Calculated properties

At the PBE0-D3(BJ)//ωB97X-D3(BJ) level, the gas-phase dissociative ionization e⁻ + OsS3 → OsS2⁺ + S + 2 e⁻ (remark: not checked against measurements) shows a thermodynamic energy threshold E_thr at 0 K of 13.52 eV.
At the PBE0-D3(BJ)//ωB97X-D3(BJ) level, the gas-phase dissociative ionization e⁻ + SiF3(acac) → SiF3⁺ + acac + 2 e⁻ (acac: acetylacetonato) (remark: not checked against measurements) shows a thermodynamic energy threshold E_thr at 0 K of 13.85 eV.
At the ωB97M-V//ωB97X-D3(BJ) level, the dissociative (e,2e) reaction of gas-phase GeHI₃ leading to neutral GeHI₂ and the I⁺ ion (remark: not checked against measurements) shows a thermodynamic energy threshold E_thr at 0 K of 12.75 eV.
At the B2GP-PLYP-D3(BJ)//ωB97X-D3(BJ) level, the gas-phase ion-pair dissociation e⁻ + PF₂Br → PF₂⁺ + Br⁻ + e⁻ (remark: not checked against measurements) shows a thermodynamic energy threshold E_thr at 0 K of 8.53 eV.